DFT results

With r2SCAN, we obtain for tetragonal AlBa2O4 (space group I4/mmm) a formation energy per atom of -2.79 eV/atom.